First-principles data

We ran r2SCAN on a Sb atom occupying a Hf lattice site in a sheet of HfZr2S6 (1 out of 4) and found that its total magnetic moment per cell is 0.996 μ_B and its max. atomic spin moment m_s is 0.139 μ_B.
When a neutral Ga-on-P antisite (site 1 of 3) in GaAlPSb (space group P3m1) (48-atom cell) is calculated with r2SCAN (remark: doubtful: the moment doesn't fit the electron count, so bands are partly filled on this k-mesh), the total magnetic moment per cell is 1.484 μ_B and the max. atomic spin moment m_s is 0.184 μ_B.